PBE+D3 predicts that GaAl₃N₄ (space group No. 156) (remark: doubtful: it includes the strain energy of another functional's geometry) has a formation energy of -1.29 eV per atom.
LDA gives a Sn-on-Sb substitution (SnSb) in half-Heusler ZrCoSb (space group No. 216) (on 1 of 8 sublattice sites) (remark: doubtful: it includes the strain energy of another functional's geometry) a substitution energy of 1.07 eV.
PBE+D3(BJ) predicts that a sheet of Ga2SeS (space group R3m) (1 layer) has an average electron effective mass of 0.20 mₑ.
r2SCAN+D3(BJ) predicts that C54-TiSi₂ has a density of states N(E) averaged over approximately E_F ± 0.2 eV of 0.336 states/eV per atom.
PBE predicts that Sb substituting for Pt (site 1 of 3) in a sheet of Pt4SSe7 (1 in 8) has an a of 6.462 Å, a b of 7.472 Å, a thickness between the outermost atoms of 2.927 Å, an average nearest-neighbor distance at the 6-coordinate dopant site of 2.744 Å and a per-atom area change ΔA/A_0 of 0.473 %.
PBE predicts that a thin film exposing the (0001) face of Sb (around 11 angstroms thick, outermost antimony swapped out for tin) has a calculated E_g of 0.00 eV.
PBEsol predicts that a Mn-on-Cu substitution (MnCu) in CuAl₂ (space group No. 164) (on 1 of 9 sublattice sites) has a spin polarization ratio near the Fermi energy of -21.50 %, a total spin moment m_s of the cell of 2.442 μB and a max. atomic spin moment m_s of 2.435 μB.
PBE predicts that the (010) surface of Ni2GeSi (space group Pmc21) (5.7 Å film) has a mean nearest-neighbour distance of 2.284 Å, a slab thickness between the outermost nuclei of 4.197 Å and a shortest interatomic distance of 2.241 Å.
PBE gives the SnGe(110) surface (space group No. 216) (H-capped slab of thickness 8.8 Å) a VBM depth below vacuum of 4.55 eV.
PBEsol predicts that the (10-10) surface of HfMoP (space group P-62m) (11.9 Å film) has a mean nearest-neighbour distance of 2.535 Å, a slab thickness between the outermost nuclei of 10.38 Å and a shortest interatomic distance of 2.401 Å.
PBE predicts that Sn substituting for In in Sc2InAlO6 (space group R3) (1 in 4) has a total spin moment m_s of the cell of 0.931 μB and a max. atomic spin moment m_s of 0.309 μB.
PW91 predicts that a neutral vacancy on the O sublattice (VO) (site 7 of 8) in ZrTi₃O₈ (space group No. 6) (pure-element reservoirs, 24-atom supercell) (remark: doubtful: it includes the strain energy of another functional's geometry) has a formation energy E_f of 5.89 eV.
PBE gives the CsKPtCl₃Br₃(112̄0) surface (space group No. 160) (film thickness 3.7 Å) an EA of 4.47 eV.
B3LYP predicts that Ge₂SeS₃ (space group No. 8) has a calculated E_g of 2.78 eV.
r2SCAN gives the antifluorite Na₂Se(110) surface (film thickness 19.3 Å) an EA of 2.26 eV.
PW91 predicts that a neutral Li interstitial in NaLiNb2O6 (space group R3) (40-atom cell) has a total spin moment m_s of the cell of 0.997 μB and a max. atomic spin moment m_s of 0.384 μB.
AM05 predicts that Mg substituting for Ga (next to 1 N) in Ga2NP (space group P3m1) (1 in 18) has a density of states N(E) averaged over approximately E_F ± 0.4 eV of 0.112 states/eV per atom.
SevenNet-0 (machine-learned potential) gives a sheet of In3AlGa2Se6 a maximum phonon frequency at Γ (simulation cell) of 317.2 cm^-1.
PBE predicts that the LiGaS₂(110) surface (space group No. 122) (film thickness 8.0 Å) has a γ_surf of 0.48 J/m2.
PBE+D3(BJ) predicts that a sheet of Sb2S3 (space group R-3m) (3 layers) has a cleavage energy E_cl of 0.36 J/m2.
PBEsol predicts that an O-on-N substitution (ON) (site 6 of 6) in Hf₂ZrTa₃N₆ (space group No. 156) (on 1 of 24 sublattice sites) has a density of states N(E) averaged over approximately E_F ± 0.4 eV of 0.302 states/eV per atom.
rVV10 predicts that a neutral vacancy on the Te sublattice (VTe) (site 3 of 4) in WTiMo₂Te₈ (space group No. 8) (24-atom supercell) has a density of states N(E) averaged over approximately E_F ± 0.4 eV of 0.580 states/eV per atom.
rev-vdW-DF2 gives a Ga-on-Sn substitution (GaSn) (site 3 of 5) in CuSn₅O₆ (space group No. 99) (20% Ga substitution) a density of states N(E) averaged over approximately E_F ± 0.4 eV of 0.131 states/eV per atom.
PBE gives Co₂RhAl₃ (space group No. 164) a mixing enthalpy with respect to Pm3̄m CoAl and Pm3̄m RhAl of 21.21 meV per atom.
PET-MAD-S 1.6 (machine-learned potential) gives a neutral vacancy on the S sublattice (VS) (site 3 of 5) in a sheet of W₂MoS₅Se (pure-element reservoirs, 27-atom supercell) a formation energy E_f of 2.81 eV.
r2SCAN predicts that a Ga-on-Si substitution (GaSi) in Ru₄Ge₃Si (space group No. 146) (on 1 of 4 sublattice sites) has a calculated E_LUMO − E_HOMO of 0.000 eV.
PBEsol gives S substituting for N in chalcopyrite BeSiN2 (space group I-42d) (1 in 16) an a of 4.111 Å, a c of 8.223 Å, an average nearest-neighbor distance at the 4-coordinate dopant site of 2.067 Å and a relative change in volume per atom of 4.159 %.
PBE gives the AgCuIn₄(100) surface (space group No. 97) (film thickness 13.8 Å) a mean nearest-neighbour distance of 2.809 Å, a slab thickness between the outermost nuclei of 12.51 Å and a shortest interatomic distance of 2.744 Å.
PBEsol predicts that the (11-20) surface of Ti2C (space group R-3m) (4.6 Å film) has a density of states N(E) averaged over approximately E_F ± 0.2 eV of 1.190 states/eV per atom.
r2SCAN gives the (010) surface of Cd3SSe2 (space group Imm2) (6.4 Å film) a calculated minimum direct energy gap of 2.027 eV.
rVV10+U predicts that a F-on-O substitution (FO) (site 2 of 4) in PbCaTi₂O₆ (space group No. 25) (8.33% F substitution) (remark: doubtful: the cells may differ in a second way, such as a distortion that only some of them made, so their differences needn't come from the stated change) has a calculated largest energy gap near the Fermi level of 2.491 eV.
Measurements on PbSe (Fm-3m) find an electron affinity of 4.2 eV. PBE gives the rock-salt PbSe(001) surface (space group No. 225) (film thickness 15.6 Å) an EA of 3.78 eV.